Simulation summary

Q: What does LDA give for Fe4CoRh (space group F-43m) (remark: doubtful: it includes the strain energy of another functional's geometry)?
A: The enthalpy of formation is 0.24 eV/atom.

Q: What does HSE06+D3 give for C10H10F6BrN2P (space group C2/m) (remark: doubtful)?
A: The electron effective mass is 3.03 m_0.

Q: What does r2SCAN give for Y2Hf2Ni3 (space group R-3m)?
A: The atomic volume is 20.1 A^3/atom.

Task: estimate the HSE06@PBE result for LiLuF4 (space group I41/a) (started as I41/a).
Answer: calculated minimum direct band gap 10.29 eV
As measured, LiLuF4 (I41/a) has a band gap of 10.4 eV (scheelite, single crystal).

Task: estimate the MACE-MPA-0 (machine-learned potential) result for CoRu2 (space group Cmcm).
Answer: bulk modulus B_0 278 GPa

Q: What does HSE06 give for Nb9AsO25 (space group P4/n) (-1.5% uniaxial strain along [110])?
A: The calculated band-gap energy is 3.78 eV.

Task: estimate the r2SCAN result for GeIn2Te4 (space group I-4m2).
Answer: calculated band-gap energy 0.00 eV

Q: What does r2SCAN give for CsOsF6 (space group R-3m) (uniaxially strained by +1% along [1-100], zero transverse strain)?
A: The magnetic moment per atom is 0.38 μB per atom.